Calculated properties

When Li2NbSbO6 (space group R3, no. 146) is calculated with DFT-r2SCAN, the calculated band gap is 3.47 eV.

We ran DFT-PBEsol on Ge2Sb2Te5 (space group Cm, no. 8) and found that its lattice constant a is 13.36 Å, its lattice constant b is 6.010 Å, its lattice constant c is 9.436 Å, its density is 6.333 g/cm³, its mean distance to the nearest neighbour is 2.849 Å and its β of the conventional cell is 134.7 °. Experimentally, Ge2Sb2Te5 (phase not stated) has a density of 6.15 g/cm³ (approximate).

We ran PBE+D3(BJ) on AuInTe2 (space group P-6m2, no. 187) and found that its formation energy is 0.11 eV/atom.

When SnSiO4 (space group P2_1, no. 4) (under +1.8% shear between [100] and [010]) is calculated with DFT-PBEsol, the calculated smallest direct gap is 2.574 eV.

When Zr4CN3 (space group Pm-3m, no. 221) ((001) in-plane biaxial strain of -1.2%) is calculated with DFT-PBE, the calculated band gap is 0.00 eV.

When Sc2CuO3S (space group P-6m2, no. 187) is calculated with DFT-PBE, the density of states within about 0.2 eV of the Fermi level is 0.357 states/eV per atom.

When PtNiO4 (space group C2/m) (-2% biaxial strain in the (100) plane) is calculated with PBE+D3(BJ), the longest distance from O to its first shell of neighbours is 2.011 Å and the strain normal to the (100) plane is 1.829 %.

When SnZnTe2 (space group R-3m, no. 166) (at 3 GPa) is calculated with RPBE, the density of states within about 0.2 eV of the Fermi level is 0.263 states/eV per atom and the mean Fermi velocity is 6.847 10⁵ m/s.